Simulation summary

## rhombohedral Sc2CoSnO6 (R3), nitrogen dopant on an oxygen site (site 1 of 2), 1 in every 24 substituted
PBEsol results
remark: doubtful: two programs disagree under PBEsol
substitution energy: 3.77 eV

## trigonal KFeMo2O8 (P-3m1), (10-10)-oriented surface, t_film = 14.8 Å
vdW-DF2 results
remark: doubtful
IP: 5.99 eV

## orthorhombic TaNbFe2B2 (Amm2), copper dopant on an iron site (next to 1 B, 4 Fe, 1 Nb and 4 Ta), 1 in every 10 substituted
HSE06 results
substitution energy: 0.51 eV

## tetragonal TaNb8 (I4/mmm), (100)-oriented surface, t_film = 19.6 Å
HSE06 results
remark: doubtful: it includes the strain energy of another functional's geometry
surface energy γ: 2.39 J/m²

## tetragonal Ta4CrMn (P4/mmm)
r2SCAN results
near-Fermi-level density of states (DOS, window half-width ≈ 0.4 eV): 0.722 states/eV per atom

## cubic Ba2NbIrO6 (Fm-3m), rubidium dopant on a barium site, 1 in every 6 substituted
OFR2 results
remark: doubtful: it includes the strain energy of another functional's geometry
substitution energy: 3.07 eV

## hexagonal UIrSn (P-62m), (10-10)-oriented surface, t_film = 6.3 Å
r2SCAN results
remark: doubtful: it includes the strain energy of another functional's geometry
surface energy γ: 1.39 J/m²

## rhombohedral PdNi6 (R-3m), (11-20)-oriented surface, t_film = 3.8 Å
PBEsol+DMFT results
maximum dynamically screened moment of a d shell in the paramagnetic state: 0.736 Bohr magnetons
largest instantaneous d-shell magnetic moment: 1.041 Bohr magnetons
ratio of the quasiparticle effective mass to the band mass: 3.867